Simulation summary

## otherwise unpassivated Si(001)-(2×1) with Ge in the topmost layer, reaction PH* → P* + H* (decomposition of an adsorbed fragment; the group's H moves to a surface Ge atom that is two bonds from its site) bridging the two atoms of one dimer (Ge and Ge), surface cell area 2.36 nm²
r²SCAN+rVV10 results
H-Ge distance at the transition state (a bond that the reaction forms): 1.69 Å
P-H distance at the transition state (a bond that the reaction breaks): 2.18 Å
lower bound on the transition state's imaginary frequency: 682 cm-1

## otherwise clean Ge(001) surface in its 2×1 reconstruction under −1.5% in-plane strain, reaction SiH2* → SiH* + H* (decomposition of an adsorbed fragment; the group's H moves to a surface Ge atom that is bonded to its site) bridging neighbouring atoms of two dimers in one row (Ge and Ge), surface cell area 2.48 nm²
r²SCAN+rVV10 results
H-Ge distance at the transition state (a bond that the reaction forms): 1.67 Å
Si-H distance at the transition state (a bond that the reaction breaks): 2.07 Å
lower bound on the transition state's imaginary frequency: 547 cm-1